Simulation summary

[harmonic transition-state theory on RPBE//rev-vdW-DF2] the reaction MoO(C2H4)Cl2* → MoOCl2* + C2H4* on Mo(110) (remark: further bonds break past the saddle): log10 of the rate constant of the forward reaction in s⁻¹ at 200 °C = 7.5, log10 of the rate constant of the forward reaction in s⁻¹ at 300 °C = 8.5, log10 of the rate constant of the forward reaction in s⁻¹ at 400 °C = 9.2, lg(k_rev/s⁻¹) at 300 °C, site-normalised, unit coverages = 4.8
[harmonic transition-state theory on RPBE//rev-vdW-DF2] reaction Ru(PhEt)(chd)* → Ru(chd)* + PhEt* on Ru(10-11), PhEt: ethylbenzene, chd: 1,3-cyclohexadiene (remark: the path may rise further; only an estimate, as no saddle converged): log10 of the rate constant of the forward reaction in s⁻¹ at 200 °C = 1.9, log10 of the rate constant of the forward reaction in s⁻¹ at 300 °C = 3.8, log10 of the rate constant of the forward reaction in s⁻¹ at 400 °C = 5.2, lg(k_rev/s⁻¹) at 300 °C, site-normalised, unit coverages = -14.3, log10 of the reaction probability per gas-surface collision at 300 °C = -14.1